amorphous InGaZnO4 of low density (5.24 g/cm³), Zn atom (with a share of the trapped electrons; neighbours O at 2.01, 2.02 and 2.03 Å; nearest metal Zn at 2.56 Å; 1.86 Å from the defect) at an O vacancy with one H 3.7 Å away (charge -1; as H on metal; the missing O was bonded to 1 In and 2 Zn; the metals nearest to the vacant site are In at 1.7 Å, Zn at 1.8 Å, Zn at 1.9 Å, Zn at 2.5 Å and Zn at 3.2 Å)
functional: r²SCAN
remark: a learned potential made the glass; metals trap two of the electrons, and in HSE06 such forms are almost never as stable as charge +1
defect-induced increase in the s-electron population of the atom's sphere: 0.05